First-principles data

HSEsol run on ScZrN [P-6m2], biaxial ε_∥ = +0.75%, (11-20) plane finished: V/N = 15.6 Å³ per atom
DFT (r2SCAN) run on Cu2ZnGeTe4 [I-42m], -4.5% uniaxial strain along [110] finished: theoretical electronic band gap = 0.00 eV